HSE06 run on SrNiSb2O6 (space group #146) finished: conduction-band effective mass = 1.09 m₀
SCAN+rVV10 run on MnBiO3 (space group Pm-3m) finished: mean atomic volume = 11.5 A^3/atom